Calculated properties

At the ωB97X level, Ag₃Al₂GaO₆ in C2/m, #12 (remark: doubtful: it includes the strain energy of another functional's geometry) shows an enthalpy of mixing ΔH_mix from the R3̄m end members AgAlO₂ and AgGaO₂ of 4.348 meV atom⁻¹.